First-principles data

| Formula | Case | Theory | Remark | Quadrupole coupling C_Q of ¹⁷O [MHz] |
|---|---|---|---|---|
| amorphous InGaZnO4 (a-InGaZnO4) | O atom (bonded to 1 In, 1 Ga and 1 Zn; 3.72 Å from the defect) at an O vacancy holding two H (charge +2; as one H on metal and a hydroxyl; the missing O was bonded to 1 In, 1 Ga and 1 Zn; nearest metals Ga at 1.8 Å, In at 2.4 Å, Zn at 2.5 Å, Zn at 3.0 Å and Ga at 3.6 Å) | HSE06 on r²SCAN geometries | such values missed their lab check; a learned potential made the glass | 4.53 |